DFT results

NaInTe2 (space group I4/mcm)
functional: r2SCAN+rVV10
mean electron effective mass: 0.26 m_e

ZnGa2SiN4 (space group I-42m, #121)
functional: DFT-r2SCAN
calculated band gap: 3.00 eV

Ti4SnC3 (space group R-3m, #166)
functional: phonons alone in PBEsol, at 300 K
mean free path of electrons at 300 K: 8.6 nm

BaPt3B2 (space group P6/mmm)
functional: DFT-PBE
volume: 15.3 Å³/atom